## monoclinic NaGe6As6 (C2/m), structure optimized with r2SCAN, axes chosen so that a > c > b
GGA-PBEsol results
average Fermi velocity: 4.78 ×10⁵ m/s

## trigonal Pt2Ga3 (P-3m1), r²SCAN geometry
LAK results
average Fermi velocity: 10.7 ×10⁵ m/s

## cubic LiMg2Tl (Fm-3m), r²SCAN geometry
HSE results
remark: the lattice has imaginary phonons at 295 K in one or more functionals
average Fermi velocity: 8.33 ×10⁵ m/s

## orthorhombic TaNiGe (Pnma), r2SCAN-relaxed structure, b < a < c
GGA-PBEsol results
average Fermi velocity: 3.10 ×10⁵ m/s

## 1T-Ta2CS2 (P-3m1), r2SCAN structure
GGA-PBEsol results
remark: without dispersion, so weakly bound layers or chains may lie too far apart
average Fermi velocity: 6.40 ×10⁵ m/s

## Li (Im-3m), r2SCAN structure
r²SCAN results
average Fermi velocity: 9.55 ×10⁵ m/s

## hexagonal elemental mercury (P6/mmm), r²SCAN geometry
GGA-PBEsol results
remark: the lattice has imaginary phonons at 295 K in one or more functionals
average Fermi velocity: 11.9 ×10⁵ m/s

## rhombohedral La2Zn17 (R-3m), r²SCAN geometry
r2SCAN+SOC results
average Fermi velocity: 7.28 ×10⁵ m/s

## beta-PdBi, r2SCAN-relaxed structure, b < a < c
GGA-PBEsol results
average Fermi velocity: 6.97 ×10⁵ m/s

## AgMo6S8 (R-3), r2SCAN structure
r2SCAN+SOC results
average Fermi velocity: 2.07 ×10⁵ m/s

## KRh2As2 (I4/mmm), r2SCAN structure
r2SCAN+SOC results
average Fermi velocity: 5.80 ×10⁵ m/s

## Hf2NiP (P21/m), r2SCAN structure, axes b < a < c
r²SCAN results
average Fermi velocity: 3.94 ×10⁵ m/s

## cubic LiPdIn2 (Fm-3m), r²SCAN geometry
LAK results
average Fermi velocity: 13.0 ×10⁵ m/s

## cubic NaPt3O4 (Pm-3n), r²SCAN geometry
GGA-PBEsol results
average Fermi velocity: 6.74 ×10⁵ m/s

## LiC6 (P6/mmm), r2SCAN structure
LAK results
average Fermi velocity: 9.04 ×10⁵ m/s

## orthorhombic IrCuAl2 (Cmme), r2SCAN cell and atomic positions, with b > c > a
r²SCAN results
average Fermi velocity: 5.80 ×10⁵ m/s

## orthorhombic CaAuSn (Imm2), r2SCAN-relaxed structure, a < b < c
LAK results
average Fermi velocity: 6.33 ×10⁵ m/s

## rhombohedral ScRh3Si7 (R-3c), r²SCAN geometry
r²SCAN results
average Fermi velocity: 3.95 ×10⁵ m/s

## CaCd2 (P63/mmc), r2SCAN structure
r²SCAN results
average Fermi velocity: 6.89 ×10⁵ m/s

## tetragonal MgHg2 (I4/mmm), r²SCAN geometry
LAK results
average Fermi velocity: 12.6 ×10⁵ m/s

## LiCu2Ge (Fm-3m), r2SCAN structure
r²SCAN results
average Fermi velocity: 11.3 ×10⁵ m/s

## tetragonal AuTl2 (I4/mcm), r²SCAN geometry
r²SCAN results
average Fermi velocity: 9.60 ×10⁵ m/s

## SrNb4O6 (P4/mmm), r2SCAN structure
r2SCAN+SOC results
average Fermi velocity: 4.95 ×10⁵ m/s

## orthorhombic La4C2Cl5 (Immm), r2SCAN-relaxed structure, a < b < c
r2SCAN+SOC results
remark: without dispersion, so weakly bound layers or chains may lie too far apart
average Fermi velocity: 4.34 ×10⁵ m/s

## orthorhombic scandium monogermanide (Cmcm), at the r2SCAN equilibrium geometry, lattice constants ordered c < a < b
HSE results
average Fermi velocity: 6.23 ×10⁵ m/s

## Ca2Pd3Ge (R-3m), r2SCAN structure
LAK results
average Fermi velocity: 7.27 ×10⁵ m/s

## trigonal Ni2Ga3 (P-3m1), r²SCAN geometry
r²SCAN results
average Fermi velocity: 8.31 ×10⁵ m/s

## primitive tetragonal YRh4B4, r²SCAN geometry
LAK results
average Fermi velocity: 3.93 ×10⁵ m/s

## rhombohedral indium triphosphide (R-3m), r²SCAN geometry
HSE results
average Fermi velocity: 6.03 ×10⁵ m/s

## eta-phase (Nb3Ni2Si), r²SCAN geometry
LAK results
average Fermi velocity: 1.52 ×10⁵ m/s

## tetragonal silver antimony ditelluride (P4/mmm), r²SCAN geometry
HSE results
remark: without dispersion, so weakly bound layers or chains may lie too far apart; the lattice has imaginary phonons at 295 K in one or more functionals
average Fermi velocity: 8.26 ×10⁵ m/s

## cubic Li2AuGe (F-43m), r²SCAN geometry
r²SCAN results
average Fermi velocity: 10.5 ×10⁵ m/s